Σ3 (112)[1-10] symmetric tilt grain boundary in fcc Al by r2SCAN (remark: this method missed its lab check) -> excess energy of the grain boundary per unit area 0.508 J/m^2, excess volume divided by interface area, δV 0.34 Å